- Ru(CH2CHCH2)2(cod) adsorbed on Ru(0001) precovered with 7.5 CO per nm², 1.59 nm² cell, cod: 1,5-cyclooctadiene: rev-vdW-DF2 (remark: this method missed its lab check on clean surfaces) adsorption energy (negative values indicate binding) -1.72 eV